DFT results

Q: What does r2SCAN and HSE06 give for BaCu2V2O8 (space group #122)?
A: The C11 is 102 GPa, the C12 is 37.3 GPa, the C13 is 46.1 GPa, the C33 is 145 GPa, the C44 is 48.5 GPa and the C66 is 29.1 GPa.

Task: estimate the r2SCAN result for MgZrIrIn (space group #216).
Answer: C11 171 GPa, C12 125 GPa and C44 96.4 GPa

Task: estimate the r2SCAN+rVV10 and r2SCAN result for InAsS4 (space group #82).
Answer: C16 0.5 GPa

Q: What does r2SCAN give for NaH2PO4·2H2O (space group P212121)?
A: The C11 is 29.3 GPa, the C12 is 15.3 GPa, the C13 is 23.2 GPa, the C22 is 46.6 GPa, the C23 is 25.3 GPa and the C33 is 58.0 GPa.

Q: What does r2SCAN give for BaNdGaO4 (space group #19)?
A: The C44 is 57.1 GPa, the C55 is 67.9 GPa and the C66 is 34.3 GPa.

Q: What does r2SCAN give for AgGa5Se4S4 (space group #111)?
A: The C11 is 68.0 GPa, the C12 is 43.2 GPa, the C13 is 27.4 GPa, the C33 is 52.0 GPa, the C44 is 18.7 GPa and the C66 is 43.4 GPa.

Task: estimate the r2SCAN result for LiVO2(TeO3) (space group #19).
Answer: C11 59.7 GPa, C12 15.9 GPa, C13 27.6 GPa, C22 81.0 GPa, C23 27.6 GPa and C33 79.7 GPa

Task: estimate the r2SCAN result for Al2GeS (space group #122).
Answer: C11 99.5 GPa, C12 56.4 GPa, C13 50.3 GPa, C33 109 GPa, C44 49.1 GPa and C66 54.1 GPa

Task: estimate the r2SCAN result for Zn2TeS (space group #8).
Answer: C46 8.4 GPa

Q: What does r2SCAN give for GeO2 (space group #119)?
A: The C11 is 51.7 GPa, the C12 is 29.2 GPa, the C13 is 11.8 GPa, the C33 is 42.8 GPa, the C44 is 23.1 GPa and the C66 is 16.7 GPa.

Task: estimate the r2SCAN result for Cu3SbS3 (space group #19).
Answer: C11 56.1 GPa, C12 35.3 GPa, C13 38.2 GPa, C22 49.1 GPa, C23 44.0 GPa and C33 96.3 GPa

Task: estimate the r2SCAN result for Ag2GeSiS4 (space group #31).
Answer: C11 113 GPa, C12 29.7 GPa, C13 36.6 GPa, C22 61.4 GPa, C23 26.5 GPa and C33 86.9 GPa

Q: What does r2SCAN give for YInTeO6 (space group #149)?
A: The C11 is 278 GPa, the C12 is 137 GPa, the C13 is 99.2 GPa, the C33 is 172 GPa, the C44 is 78.4 GPa and the C15 is -14.1 GPa.

Task: estimate the r2SCAN and HSE06 result for Zn3MnS4 (space group #156).
Answer: C11 113 GPa, C12 54.2 GPa, C13 46.6 GPa, C33 139 GPa, C44 24.1 GPa and C14 -0.3 GPa

Task: estimate the r2SCAN result for LaMg2TaN4 (space group #31).
Answer: C11 201 GPa, C12 111 GPa, C13 109 GPa, C22 133 GPa, C23 73.8 GPa and C33 170 GPa

Q: What does r2SCAN+rVV10 and r2SCAN give for KCu2TaSe4 (space group Ama2)?
A: The C11 is 47.3 GPa, the C12 is 14.9 GPa, the C13 is 12.5 GPa, the C22 is 40.0 GPa, the C23 is 16.1 GPa and the C33 is 77.3 GPa.

Task: estimate the r2SCAN result for Mg2Ge2As3P (space group #5).
Answer: C44 37.6 GPa, C55 26.0 GPa, C66 42.3 GPa, C15 -16.5 GPa, C25 2.5 GPa and C35 8.0 GPa

Q: What does r2SCAN+rVV10 and r2SCAN give for Al5Sb3Se3 (space group #25)?
A: The C44 is 20.6 GPa, the C55 is 30.3 GPa and the C66 is 10.9 GPa.

Task: estimate the r2SCAN result for Li2ZnGe (space group #216).
Answer: C11 95.1 GPa, C12 37.1 GPa and C44 69.1 GPa

Task: estimate the r2SCAN+rVV10 and r2SCAN result for MoTeSe (space group R3m).
Answer: C11 155 GPa, C12 38.1 GPa, C13 14.7 GPa, C33 43.1 GPa, C44 16.5 GPa and C14 4.0 GPa

Q: What does r2SCAN give for tetragonal Cu2S?
A: The C11 is 151 GPa, the C12 is 90.3 GPa, the C13 is 82.9 GPa, the C33 is 121 GPa, the C44 is 41.8 GPa and the C66 is 25.9 GPa.

Q: What does r2SCAN give for RuSbAs (space group #31)?
A: The C44 is 132 GPa, the C55 is 119 GPa and the C66 is 63.3 GPa.

Task: estimate the r2SCAN and HSE06 result for MgMnS2 (space group #160).
Answer: C11 93.1 GPa, C12 47.5 GPa, C13 41.5 GPa, C33 98.4 GPa, C44 16.9 GPa and C14 -8.2 GPa

Task: estimate the r2SCAN result for BaSi2P2 (space group #105).
Answer: C11 128 GPa, C12 20.9 GPa, C13 36.6 GPa, C33 116 GPa, C44 42.8 GPa and C66 30.9 GPa